DFT results

Within r²SCAN, a Na-for-Cu substitution in chalcopyrite copper gallium diselenide (1 in 8) is found to have a ΔE_sub of -1.12 eV.